Calculated properties

With MS2, we obtain for alpha-AlH₆Li₃ (+1% uniaxial strain along [0001]) a hole mass (harmonic mean over directions) of 1.055 m_e. Calculations on GeO₈SiSn₂ (Immm) (+2% biaxial strain in the (001) plane) with DFT (PBE) yield a hole mass (harmonic mean over directions) of 1.434 m_e, an energy relative to the unstrained cell of 14.72 meV/atom and a mean in-plane stress, positive in tension of 10.95 GPa.